Simulation summary

2H-aluminium nitride, Pd atom occupying an Al lattice site, charge 0, spin 3/2, about C3v symmetry, nucleus: Al with 4 N at 1.86 to 1.90 Å, 3.14 Å from the atom with the most spin, mean of 6 alike by hybrid DFT (HSE06) => quadrupole coupling eQVzz/h of ²⁷Al -2.19 MHz, field-gradient asymmetry η 0.48, net spin on the atom (in its Voronoi cell) 0.009 electrons, net d spin on the atom (in its PAW sphere) 0.004 electrons
θ-aluminium oxide, N atom occupying an O lattice site neighboring a Si atom occupying an Al lattice site, charge +1, spin 1/2, on the Al site with 4 O at a mean 1.77 Å and the O site with 3 Al at a mean 1.79 Å, about C1 symmetry, nucleus: Al with 3 O at 1.74 to 1.78 Å and 1 N at 1.86 Å, 1.86 Å from the atom with the most spin by PBEsol on HSE06 geometries => quadrupole coupling eQVzz/h of ²⁷Al 6.81 MHz, net spin on the atom (in its Voronoi cell) 0.002 electrons